Simulation summary

## Zr-Fe-Ga compound ZrFe5Ga7 (space group C2), neutral Ga vacancy defect (next to 6 Fe, 7 Ga and 1 Zr), 26-atom cell, from the pure elements
SevenNet-0 (machine-learned potential) results
energy of formation: 1.66 eV

## SrInSnH (space group P3m1)
GGA-PBEsol results
bulk modulus: 40 GPa

## Pt5S2Se3Te5 (space group P3m1)
r2SCAN+D3(BJ) results
density of states within about 0.4 eV of the Fermi energy: 0.289 states/eV per atom

## Zr3MoRu2Si3 (zirconium molybdenum ruthenium silicide) (space group Cm), Hf replacing Zr (site 1 of 2), 1 in 9
WC results
density of states within about 0.4 eV of the Fermi energy: 0.388 states/eV per atom